Q: What does rev-vdW-DF2 give for an ordered monolayer of the silanetriol C6H3F5O3Si (O-H* + R-Si(OH)3 → O-Si(OH)2R* + H2O, R = pentafluorophenyl) on 4H-SiC(0001) with one OH on every top-layer Si atom (3.49 molecules per nm², 2 per cell) (remark: on the hexagonally stacked one of this polytype's two terraces; the silanes aren't cross-linked)?
A: The avg. no. of bonds to substrate is 1 per molecule and the mean bonding distance between silicon in the molecule and oxygen in the surface is 1.65 Å.